{"compound": "HgMnS4C4N4", "space_group": "I-4, No. 82", "method": "r2SCAN", "conduction-band effective mass parallel to the ab plane [m_0]": 2.5, "c-axis electron effective mass [m_0]": 5.0}
{"compound": "ordered Ba2.5Sr0.5Ag", "space_group": "Immm, No. 71", "method": "r2SCAN", "site-resolved magnetic moment (Sr) [Bohr magnetons]": 0.07}
{"compound": "TcTlLiBr6", "space_group": "P-31c, No. 163", "method": "HSE06", "theoretical Eg^dir [eV]": 2.00}
{"compound": "TaSc2BiO8", "space_group": "Cmmm, No. 65", "method": "r2SCAN", "ΔE_hull [meV atom⁻¹]": 59, "cohesive energy (E_coh) [eV atom⁻¹]": 6.18, "ρ_calc [g/cc]": 6.80, "ΔHf (incl. SOC) [eV atom⁻¹]": -2.724}
{"compound": "Sr2Au2Al", "space_group": "C2/m", "method": "r2SCAN", "electric field gradient Vzz at Al [×10²¹ V/m²]": 1.51, "ηQ(Al)": 0.28, "magnitude of e²qQ/h at the Al site [MHz]": 5.34, "max. NQR freq. (Al) [MHz]": 1.58}
{"compound": "Ga3Rh4Y2", "space_group": "Cmce, No. 64", "method": "r2SCAN", "atomic volume [Å3/atom]": 17.0}
{"compound": "Au3Ag", "space_group": "Cmmm, No. 65", "method": "r2SCAN", "unscreened Drude plasma energy [eV]": 8.75, "lowest bare plasma energy over all polarisations [eV]": 8.50, "−ε′/ε″ (633 nm)": 8.0, "opaque-surface solar absorptance α_sol [%]": 19, "visible light transmittance of a 10 nm film [%]": 64, "width of the hyperbolic frequency range [eV]": 0.00}
{"compound": "CaBa2Sb2", "space_group": "P21/c, No. 14", "method": "r²SCAN+rVV10", "NN Ca–Sb separation [Å]": 3.04, "NN Ba–Sb separation [Å]": 3.48}
{"compound": "Np2Ba3O7", "space_group": "I4/mmm, No. 139", "method": "r²SCAN+U", "formation enthalpy [eV atom⁻¹]": -3.32}
{"compound": "Mn3Ni4Ge4", "space_group": "Immm", "method": "r2SCAN", "number of 3d electrons per manganese atom in filled states": 5.6, "mean energy of the filled manganese 3d states measured from the Fermi level [eV]": -3.25, "number of 3d electrons per nickel atom in filled states": 8.9, "mean energy of the filled nickel 3d states measured from the Fermi level [eV]": -2.38, "number of 4s electrons per germanium atom in filled states": 1.5, "mean energy of the filled germanium 4s states measured from the Fermi level [eV]": -9.59}
{"compound": "La3N2", "space_group": "R-3m, No. 166", "method": "r²SCAN+rVV10", "atomic volume [Å3/atom]": 22.8}
{"compound": "CmCu2P2", "space_group": "P-3m1, No. 164", "method": "r2SCAN", "⟨V_Bader⟩(Cm) [Å^3]": 18.9, "average Bader volume of Cu [Å^3]": 13.0, "average Bader volume of P [Å^3]": 20.5}
{"compound": "Rb3GdBr2Cl4", "space_group": "C2", "method": "HSE06", "theoretical band-gap energy [eV]": 5.84}
{"compound": "SnMn4Se8", "space_group": "R-3m, No. 166", "method": "r2SCAN", "magnetisation μ0M [T]": 0.52, "spin polarization of the density of states at the Fermi level [%]": 96}
{"compound": "NaCm(CO3)2", "space_group": "Pmc21, No. 26", "method": "r²SCAN shifted to the HSE06 gap", "n(0)": 1.70, "optical dielectric constant": 2.89, "index of refraction n for 589 nm light": 1.72, "Δn (long-wavelength limit)": 0.124, "birefringence at 589 nm": 0.130, "reciprocal dispersive power": 67}
{"compound": "half-Heusler ZrCoSb", "space_group": "F-43m", "method": "r2SCAN", "11 component of the elastic stiffness tensor in Voigt notation [GPa]": 293, "12 component of the elastic stiffness tensor in Voigt notation [GPa]": 72.6, "44 component of the elastic stiffness tensor in Voigt notation [GPa]": 73.0}
{"compound": "Au4Pd4Ta", "space_group": "I4/mmm, No. 139", "method": "r2SCAN", "bulk modulus B0 [GPa]": 177}
{"compound": "Sc5GaSn3", "space_group": "P63/mcm", "method": "r2SCAN", "ρλ along the worst axis [×10⁻¹⁶ Ω m²]": 29.4}
{"compound": "ordered W0.5Mo0.5S2", "space_group": "Amm2, No. 38", "method": "r²SCAN+rVV10", "m*_DOS,h [m_0]": 0.77, "VB effective density of states at room temperature [per cm³]": 1.7e+19, "VB1–VB2 splitting [eV]": 1.37}
{"compound": "Pd5Y3", "space_group": "Cmcm, No. 63", "method": "r2SCAN", "real part of the dielectric function at 633 nm": -0.55, "imaginary relative permittivity (2nk) at 633 nm": 16}
{"compound": "Ag2MnPuO6", "space_group": "P-1", "method": "r²SCAN+U", "magnetisation μ0M [T]": 0.47}
{"compound": "C30H39N3O7", "space_group": "P1", "method": "r²SCAN+rVV10", "effective hole mass 16° away from the [1−10] direction [m_0]": 20}
{"compound": "Zn2FeZr", "space_group": "Cmcm, No. 63", "method": "r2SCAN", "ρλ along the worst axis [×10⁻¹⁶ Ω m²]": 20.1}
{"compound": "Ni2Ba5", "space_group": "C2/c, No. 15", "method": "r2SCAN", "net magnetization [Bohr magnetons per atom]": 0.00}
{"compound": "Mn2MgS4", "space_group": "P2/m, No. 10", "method": "r2SCAN", "shear modulus G [GPa]": 35.7, "elastic modulus (E) [GPa]": 84.3, "Poisson ratio (ν)": 0.18, "ρ_calc [g/cc]": 3.34, "bulk modulus (K) [GPa]": 39.4, "universal elastic anisotropy index": 0.80}
{"compound": "Sc2O2S (scandium oxysulfide)", "space_group": "P63/mmc, No. 194", "method": "r²SCAN shifted to the HSE06 gap", "index of refraction at 589 nm for light polarized perpendicular to the c-axis": 2.44, "real part of the refractive index for E ∥ c at 589 nm": 2.47}
{"compound": "SiPF", "space_group": "R3m, No. 160", "method": "r²SCAN+rVV10 shifted to the HSE06 gap", "index of refraction at 589 nm for light polarized perpendicular to the c-axis": 2.56, "real part of the refractive index for E ∥ c at 589 nm": 1.88}
{"compound": "Ta3RhS6", "space_group": "P6322, No. 182", "method": "r2SCAN", "real part of the dielectric function at 633 nm": 4.6, "imaginary relative permittivity (2nk) at 633 nm": 7.4}
{"compound": "Ga6RhY2", "space_group": "P-3m1, No. 164", "method": "r2SCAN", "theoretical band-gap energy [eV]": 0.00}
{"compound": "BiAu4Sr", "space_group": "F-43m, No. 216", "method": "r2SCAN", "unscreened Drude plasma energy [eV]": 3.80, "lowest volume plasmon energy Ep [eV]": 9.54, "onset of interband transitions [eV]": 0.31, "opaque-surface solar absorptance α_sol [%]": 45, "visible light transmittance of a 10 nm film [%]": 18, "absorptive part ε2 of the interband dielectric function averaged from 800 to 2500 nm": 21}
{"compound": "Mn3YBa4O12", "space_group": "R-3m, No. 166", "method": "r²SCAN+U", "shear modulus G [GPa]": 48.1, "elastic modulus (E) [GPa]": 127, "Poisson ratio (ν)": 0.32, "ρ_calc [g/cc]": 5.95, "bulk modulus (K) [GPa]": 118, "universal elastic anisotropy index": 0.90}
{"compound": "Y6As3PS2", "space_group": "C2/m", "method": "r2SCAN", "bulk modulus B0 [GPa]": 88}